Computed values

Q: What does HSE give for Ca2AuTe (Cmcm)?
A: The calculated band gap with spin-orbit coupling is 0.00 eV.

Task: estimate the r²SCAN result for orthorhombic intermetallic La5PtAg2 (Pbam).
Answer: absorption of a small sphere in water (400 to 700 nm) 26 μm²/μm³ and absorption of a small sphere in water (700 to 1350 nm) 4.7 μm²/μm³

Task: estimate the r²SCAN result for orthorhombic yttrium nickel sulfide Y7Ni2S2 (Imm2).
Answer: site moments (Ni) 0.08 μB

Task: estimate the r²SCAN result for trigonal La3OS2 (P-3m1).
Answer: width of hyperbolic range 0.00 eV and mean interband ε2 from 800 to 2500 nm 19

Q: What does r²SCAN give for BaAg6Sb2 (P4/mmm)?
A: The interband ε2 (3 eV) is 13 and the interband ε2 (5 eV) is 4.9.

Q: What does r²SCAN+rVV10 give for rhombohedral strontium palladium chloride SrPdCl6 (R-3m)?
A: The formation energy is -1.43 eV/atom.

Q: What does r²SCAN+rVV10 give for Cs2SnSe4 (C2/m)?
A: The formation energy is -0.95 eV/atom.

Q: What does r²SCAN give for hexagonal intermetallic Ca3RhIn3Sn2 (P-62m)?
A: The wavelength (dip in reflectance) is 440 nm and the reflectance (dip in reflectance) is 45 %.

Task: estimate the r²SCAN+rVV10 result for monoclinic barium hafnium selenide Ba2Hf3Se8 (C2/m).
Answer: electron density of states mass 1.8 m_e, effective density of conduction states at 300 K 6e+19 per cm³, distance to the next conduction band 0.06 eV, hole mass 1.1 m_e, hole density of states mass 3.0 m_e and effective density of valence states at 300 K 1.3e+20 per cm³

Task: estimate the r²SCAN result for tetragonal intermetallic TiCu5Ga2 (P4/mmm).
Answer: unscreened plasma energy of free electrons 4.43 eV, least unscreened plasma energy over polarisations 4.24 eV, lowest plasmon 14.82 eV, sunlight absorbed by an opaque piece 44 %, daylight through a 10 nm film 24 % and width of hyperbolic range 0.00 eV

Task: estimate the r²SCAN result for hexagonal intermetallic EuNiAl9 (P6_3/mmc).
Answer: volume 17.6 Å³/atom

Task: estimate the r²SCAN result for tetragonal intermetallic TiMn2Rh3 (P4/mmm).
Answer: bulk modulus 185 GPa

Q: What does r²SCAN+rVV10 give for trigonal potassium magnesium tin chloride K3Mg2SnCl9 (P-3m1)?
A: The calculated band gap is 3.75 eV.

Task: estimate the r²SCAN result for tetragonal SrPd2SiP (I4mm).
Answer: resistivity times mean free path along worst axis 17.8 ×10⁻¹⁶ Ω m²

Task: estimate the r²SCAN result for hexagonal strontium cobalt silicide SrCo3Si2 (P6/mmm).
Answer: resistivity times mean free path along worst axis 33.4 ×10⁻¹⁶ Ω m²

Task: estimate the r²SCAN result for monoclinic strontium rhodium tin oxide Sr2RhSnO6 (P2_1/c).
Answer: electrons per atom (filled shells, O 2p) 5.1 and band centre from the valence band top (filled shells, O 2p) -3.01 eV